r2SCAN + T-matrix and Boltzmann transport gives a Zr-on-Zn substitution in ZnInGaO4 (R3m) (ordered host, 1×10²⁰ defects per cm³ in charge state +2, excluding free-carrier scattering) (remark: this method missed its lab check on dopants that give free carriers; the defect's scattering is probably a little low; the real, disordered material conducts heat much less well) an average phonon-defect scattering rate at 0.5 THz of 0.014 ns⁻¹ and an average phonon-defect scattering rate at 1.5 THz of 1.7 ns⁻¹.
HSE06 (partly with r2SCAN force constants) + T-matrix and Boltzmann transport predicts that Nb on Ga's site in zinc-blende GaAs (F-43m) (charge +1, 1 unpaired electron, no free-carrier scattering, 1e20 defects/cm³) (remark: the same calculation in r2SCAN missed its lab check on dopants that give free carriers; the defect's scattering is probably a little low; leaves out scattering by the defect's spin or reorientation; from a small supercell, whose images affect the defect strongly) has an average phonon-defect scattering rate at 0.5 THz of 0.056 ns⁻¹, an average phonon-defect scattering rate at 1 THz of 1.2 ns⁻¹, an average phonon-defect scattering rate at 1.5 THz of 9.6 ns⁻¹, an average phonon-defect scattering rate at 2 THz of 80 ns⁻¹, an average phonon-defect scattering rate at 3 THz of 44 ns⁻¹ and an average phonon-defect scattering rate at 4 THz of 8.3 ns⁻¹.
r2SCAN + T-matrix and Boltzmann transport gives an In-on-C substitution in 3C-SiC (defect conc. 1E20/cm3, q = +1, 2 unpaired e⁻, excl. free-carrier scattering) (remark: this method missed its lab check on dopants that give free carriers; the defect's scattering is probably a little low; leaves out scattering by the defect's spin or reorientation; rough, as its electronic state depends on the k-points) an average phonon-defect scattering rate at 2 THz of 5.3 ns⁻¹, an average phonon-defect scattering rate at 3 THz of 660 ns⁻¹, an average phonon-defect scattering rate at 4 THz of 170 ns⁻¹, an average phonon-defect scattering rate at 6 THz of 270 ns⁻¹, an average phonon-defect scattering rate at 8 THz of 220 ns⁻¹ and an average phonon-defect scattering rate at 12 THz of 160 ns⁻¹.